[DFT-r2SCAN] Rh2MoIn (space group P4/mmm): volume = 15.5 Å³ per atom
[r2SCAN+U shifted to the HSE06 gap] Zn2NiTa2O8 (space group C2/c): onset of direct absorption at 1 per μm = 5.34 eV, calculated onset above band gap = 0.59 eV, onset of direct absorption at 10 per μm = 5.58 eV, direct absorption at 589 nm = 0.00 per μm, efficiency of an ideal solar cell 0.5 μm thick by direct absorption = 0.0 %